At the r2SCAN+D3(BJ) level, a 2D sheet of S4 Se2 Sn2 V1 (C2/m) (1L nanosheet) shows a formation energy from the elements of -0.5 eV/atom.